[r²SCAN] extra O atom at an interstitial site near the amorphous Al₂O₃/amorphous SiO₂ interface, 2.0 Å inside a-Al₂O₃ from interface 1, Al coordination number 3 (q = +2) and 4 (q = -2) (remark: one site in one model; the glass itself may hold the carrier; includes a wider rearrangement of the stack; the defect moves or rebonds away from this site; not converged with the cell's size; an unsure charge correction; the same calculation in HSE06 missed its lab check): E_t − E_v (+1/-2), a-Al₂O₃ = 0.32 eV